- SiO2 on the polar faces of 4H-SiC, O atom (bonded to 1 H at 0.96 Å and 1 Si at 1.60 Å with an angle of 119°; 4.8 Å from the defect's centre; 3.5 Å into the amorphous SiO2 from the interface at the Si face (0001) of 4H-SiC) at an O vacancy (charge 0; 3.8 Å into the amorphous SiO2 from the interface at the C face (000-1) of 4H-SiC) in a stack: PBEsol ΔSCF on HSE06 geometries (remark: atoms' shifts narrowly missed their lab check; one small model of the interface) O 1s BE shift vs. the same atom without the defect 0.13 eV, contribution of initial-state effects to the oxygen 1s XPS shift compared with the same atom without the defect 0.11 eV, screening part of the defect-induced O 1s core-level shift (same atom, with vs. without the defect) 0.02 eV
- Mo-terminated A15 Mo3Al(001) / 7 atomic planes of Ta-terminated rock-salt TaN(111) / Mo-terminated A15 Mo3Al(001) junction, bottom-up layer order, 5:15:5 surface meshes in the common cell, largest strain 2.1%, in-plane misorientation of close-packed rows 13° between layers 1 and 2 and 13° between layers 2 and 3: r2SCAN (remark: an idealized interface; a lower structure may exist) bottom Mo3Al net charge per area (Bader partitioning) -2.1 e/nm², net Bader charge per unit area of the TaN 4.2 e/nm², areal net Bader charge of the upper Mo3Al -2.1 e/nm²
- 3C-SiC (space group F-43m), Pb on C's site: r2SCAN r_min(Pb–Si), charge state q = +1 2.30 Å, displacement of Pb from the lattice site in charge state +1 0.06 Å, r_min(Pb–Si), charge state q = 0 2.32 Å, displacement of Pb from the lattice site in charge state 0 0.00 Å
- CH3C(CH)OH on Ru(10-15): r2SCAN+rVV10//rev-vdW-DF2 (remark: the same calculation in rev-vdW-DF2 missed its lab check) E_f [CH4(g)/H2O(g)/H2(g) reference] 2.02 eV
- 180° polarization domain wall on the (010) plane of orthorhombic ZrO2 (space group No. 29, Pca2_1), with the tetragonal pattern reversed and the polar layers in register, which is locally Pbca, strained across the polar axis by -1.5% along a and 0% along b: PBEsol (remark: not checked against measurements) areal energy density of the domain wall -26.2 mJ/m², coherent domain-wall motion barrier per step, with O kept in its cation tetrahedron 385.2 mJ/m², polarization jump across the domain wall, O kept within its cation tetrahedron 113.1 μC cm⁻²
- amorphous InGaZnO4, In atom (neighbours O at 2.10, 2.11, 2.18, 2.20 and 2.20 Å; nearest metal Zn at 3.28 Å), defect-free, quenched sample 1: LAK ΔSCF on r2SCAN geometries (remark: not checked against measurements; a learned potential made the glass) In 3d binding energy relative to the average for indium in the defect-free film 0.53 eV
- a-In–Ga–Zn–O with cation ratio In:Ga:Zn = 3:1:2, nearest metal to an H on metal at interstitial H (charge -1): r2SCAN ΔSCF (remark: not checked against measurements; a learned potential made the glass; some sites aren't minima in HSE06; some sites include a lasting rearrangement of the glass; most sites probably have a lower form) 1-standard-deviation spread of the Ga 2p XPS chemical shift over the 4 sites at which that atom is gallium 0.22 eV, 1-standard-deviation spread of the Zn 2p XPS chemical shift over the 10 sites at which that atom is zinc 0.25 eV
- pristine Cu(111), Al atom (bonded to 3 Cl, and to 3 Cu of the surface) of intact adsorbed AlCl3, adsorbed at an areal density of 1.14/nm²: r2SCAN on r2SCAN+rVV10 geometries atoms-in-molecules (AIM) charge on Al in the ground state 2.22 e, Bader atomic charge q(Al) in the core-hole final state, hole charge counted 1.70 e, Bader electron gain ΔN of the adsorbate in response to core ionization (overestimates the transferred charge) 1.24
- Ti(CH3CH(CH3)OH)(CH3CH(CH3)O)(NH2) adsorbed on N/Ti-terminated TiN(100): r2SCAN+rVV10//rev-vdW-DF2 (remark: the same calculation in rev-vdW-DF2 missed its lab check) ΔE_form, energy zero set by solid Ti and CH4, H2O, NH3 and H2 gases 0.78 eV
- the gas-phase reaction Sn(OMe)4 → Sn(OMe)3 + OMe: PBE0-D3(BJ) Sn-O bond length to the leaving ligand in the reactant 1.945 Å, total Wiberg-Mayer bond order to the leaving ligand 0.73, k_rel (relaxed force constant) of the bond undergoing dissociation 335 N/m, total Bader charge of the departing ligand in the reactant complex -0.62 e, electronic dissociation energy with fragments kept at their geometries in the reactant 315 kJ/mol
- TaCl5 adsorbed on Si(111), with one H on each top Si atom, coverage 0.87 per nm², intact: HSE06-D3//r2SCAN+rVV10 (remark: not checked against measurements) Ead (negative values indicate attraction to the surface) -0.66 eV
- amorphous Si3N4 with 4.3 NH2 and 4.3 NH per nm², In atom (bonded to 3 C, and to N of the surface) of intact adsorbed InMe3, coverage 0.86 per nm²: HSE06 ΔSCF on r2SCAN+rVV10 geometries (remark: not checked against measurements; one small patch, and a learned potential made the glass; the surface is metastable, as it has a lower form; at best metastable, as a reacted form is lower) In 3d5/2 core-level shift vs. In bonded to 3 C in gas-phase TMIn -2.63 eV
- V_O defect in amorphous Ga-Zn oxide, Ga/Zn = 2/1: HISS (remark: a learned potential made the glass; not checked against measurements) sample-to-sample standard deviation of the +2/0 charge-state transition level, between the ground-state sites of each charge 0.25 eV
- fluorinated monoclinic HfO2(-111), with 18.3 F per nm², ligand transfer F* + BCl3 → Cl* + BFCl2, which hands Cl to a top Hf atom (originally bonded to 5 F and 3 O; already with 2 Cl in place of as many F; already 2.8 Å from its original site), 1.31 nm² cell: r2SCAN+rVV10 (remark: other bonds change too; the saddle covers only a later part of the step; the starting surface has a lower form; the surface is metastable, as it has a lower form) ZPE(TS) − ZPE(separated reactants) 0.01 eV
- gas-phase dissociative ionization e⁻ + Ta(NtBu)H → Ta(NtBu) + H⁺ + 2 e⁻: ωB97M-V//ωB97X-D3(BJ) (remark: not checked against measurements; a ground state's spin is unsure; spin-contaminated; lacks the spin-orbit correction) thermodynamic threshold (T = 0 K) 16.12 eV
- gas-phase dissociative electron attachment e⁻ + AlH(NEt2) → AlH + NEt2⁻: B2GP-PLYP-D3(BJ)//ωB97X-D3(BJ) (remark: not checked against measurements) thermodynamic threshold (T = 0 K) 1.83 eV